DFT results

When Li substituting for Mg (LiMg) in MgLa2MnO6 (R-3) (1 in 4) is calculated with SOGGA, the net spin moment of the cell is 11 μB and the largest spin moment on one atom is 2.547 μB.